First-principles data

crystal & symmetry & case & method & remark & result \\
\hline
a 5-atom Sn cluster on monolayer 1T-PtSe2 & - & lowest form found, unreacted with the surface & rev-vdW-DF2 & the same calculation in r2SCAN+rVV10 missed its lab check & binding energy per atom relative to isolated adatoms (positive = bound) 0.90 eV; E_(N−1) + E$_1$ − E$_N$ (adsorbed clusters and isolated adatom) 1.22 eV; fragmentation energy, N → 3 + 2 atoms, both fragments adsorbed 1.66 eV \\
θ-alumina & C2/m & N-Mg pair (N$_{O}$–Mg$_{Al}$), most favourable atomic arrangement for each defect charge & DD-r²SCAN & the pair may not be bound; not checked against measurements & trap level E$_t$ − E$_v$ (0/−) 2.75 eV; ∂(ε(0/-1) − E$_{VBM}$)/∂P -3 meV/GPa; pressure coefficient of the depth of the (0/-1) charge transition level below the conduction band edge 48 meV/GPa \\
Si adatom on Rh(111) & - & - & PBEsol & not checked against measurements & adatom adsorption energy, E$_{ads}$ = E(slab+atom) − E(slab) − E(atom) -6.226 eV \\
bare Ni(111) & - & ordered monolayer of the thiol C12H10S (R-SH → RS* + ½ H2, R = biphenyl-4-yl), 3.85 molecules per nm², 2 per cell & optB88-vdW on rev-vdW-DF2 geometries & not checked against measurements; uncertain by about 0.2 μB & Δμ$_{spin}$ of the ferromagnetic slab (coated − uncoated) -0.5 μB per molecule \\
a-InGaO (In:Ga = 1:1) & - & Ga atom (bonded to 4 O at 1.80 to 1.94 Å), melt-quench model no. 5, without defects & r²SCAN with semicore states & such values missed their lab check; a learned potential made the glass & ⁷¹Ga quadrupole coupling constant (C_Q) -30.4 MHz \\
AlN (aluminum nitride) & - & Mn dopant on an Al site (Mn$_{Al}$), charge +1, spin 3/2, about Cs symmetry, nucleus: Mn with 4 N at 1.87 to 1.90 Å, part of the defect and with the most spin & HSE06 & transition-metal guests' couplings missed their lab check; the orbital term is left out, and may be large & isotropic hyperfine constant a of ⁵⁵Mn -89.1 MHz; ⁵⁵Mn dipolar HFC constant (A∥ − A$_{iso}$)/2 -25.7 MHz \\
(Be, Si) co-doped layered hexagonal AlN with 16.7% Be and 16.7% Si on the cation sites, layers held flat & - & zero pressure, one Al$_{32}$Be$_8$Si$_8$N$_{48}$ SQS & LDA & not checked against measurements & relative energy (wurtzite phase = 0) 268.3 meV per formula unit \\
hydroxylated α-cristobalite SiO$_2$(101) (single silanols, 4.9 OH/nm²) & - & band of the wag of CH2 bonded to two C (mixed with the wag of CH2 bonded to C and N; bend of OH bonded to Si; the higher in wavenumber of 2 such; one mode per cell) at the reacting site after the step O-H* + SiMe3(NC4H8) → O-SiMe2(NC4H8)* + CH4, computational cell 1.6 nm² in area & PBEsol & not checked against measurements; the product may have lower forms & I$_{IR}$ per cell (E ⊥ surface) 0.2 km/mol \\
reaction Hf(CH3NCH2)(N(CH3)2)2(Cp)* → Hf(N(CH3)2)2(Cp)* + CH3NCH2* on Hf/N-terminated HfN(100) & - & - & harmonic transition-state theory on r²SCAN+rVV10//rev-vdW-DF2 & the same calculation in rev-vdW-DF2 missed its lab check on barriers; only an estimate, as no saddle converged & log10 of the rate constant of the forward reaction in s⁻¹ at 200 °C 1.3; log10 of the rate constant of the forward reaction in s⁻¹ at 300 °C 3.1; log10 of the rate constant of the forward reaction in s⁻¹ at 400 °C 4.4; log10 of the backward rate constant in site⁻¹ s⁻¹ at 300 °C and unit coverages 2.5 \\
cyclo[CCCHCCH(O)CH] adsorbed on Ir(100) & - & - & RPBE//rev-vdW-DF2 & the same calculation in rev-vdW-DF2 missed its lab check & formation energy (gas-phase references: H$_2$O, CH$_4$, H$_2$) 9.99 eV \\
gaseous InCl(NEtMe) & - & name: chloro(ethylmethylamido)indium & binary-encounter-Bethe (BEB) theory on G0W0 levels//ωB97X-D3(BJ) & not checked against measurements & k$_{iz}$ (Maxwellian, T$_e$ = 2 eV) 7.8e-16 m³/s; k$_{iz}$ (Maxwellian, T$_e$ = 3 eV) 5.4e-15 m³/s; k$_{iz}$ (Maxwellian, T$_e$ = 5 eV) 3.1e-14 m³/s; k$_{iz}$ (Maxwellian, T$_e$ = 10 eV) 1.5e-13 m³/s \\
short-circuited Ru(0001)/ZrO$_2$(111)/Ru(0001) capacitor with a polar Pca2_1 film & - & 6 cation planes thick, hcp Ru strained to fit the film, abrupt single-domain model, polarization counted from cubic fluorite, polarized from bottom to top, with one O vacancy just above cation plane 4 from the bottom (by its place in the cubic fluorite), on a site that is threefold in the bulk, one per 46 Å², neutral cell & r²SCAN+rVV10 & not checked against measurements & Bader electron transfer ΔN (defect → bottom-electrode atoms) 0.12; defect-to-top-electrode electron transfer (Bader, electrode atoms only) 0.23 \\
polar orthorhombic (Pca21) Hf$_{0.25}$Zr$_{0.75}$O$_2$ with Sr on 6.25% of the cation sites and compensating vacancies on 3.12% of the O sites & - & zero pressure, one Zr$_{23}$Hf$_7$Sr$_2$O$_{62}$ SQS & PBEsol & not checked against measurements & cell parameter a 5.273 Å; b-axis lattice constant 5.048 Å; c lattice parameter 5.115 Å \\
parallel heterobilayer of MgBr$_2$ on ZrSe$_2$ with AbC BcA stacking & - & atomic planes listed from the bottom, A/B/C for anions, layers strained to share one in-plane unit cell & optB86b-vdW & not checked against measurements & VB edge position relative to E$_{vac}$ on the upper side -5.669 eV; conduction band edge E$_c$ relative to the vacuum level on the upper side -5.197 eV \\
fluorinated monoclinic HfO2(001), with 7.6 bridging F per nm² & - & Si atom (in F3Si; bonded to 3 F, and to O of the surface) of reacted SiF4 (split into F3Si (on Hf and O) and F (on Hf)), coverage 0.95 per nm² & r²SCAN ΔSCF on r²SCAN+rVV10 geometries & its lab check passed, but had no case like this; one of several forms of this termination; the surface is metastable, as it has a lower form; other products may be lower & Si 2p3/2 BE (vs. E$_{vac}$ of the adsorbate-free surface, one-point calibration to experiment) 110.33 eV \\
solid C4N4S4Si (SMILES S=C=N[Si](N=C=S)(N=C=S)N=C=S) & - & molecular crystal, space group I41/a, Z = 8 in the primitive cell & PBE0-D4//rev-vdW-DF2 & the same calculation in rev-vdW-DF2 missed its lab check on differences between like compounds; melting and decomposition are ignored; a very soft mode may overstate the entropy and pressure & decimal logarithm of the saturated vapour pressure in Pa at 25 °C -2.1; decimal logarithm of the saturated vapour pressure in Pa at 75 °C 0.9; decimal logarithm of the saturated vapour pressure in Pa at 125 °C 3.1; sublimation temperature T$_{sub}$ at a vapour pressure of 1 mmHg 374 K \\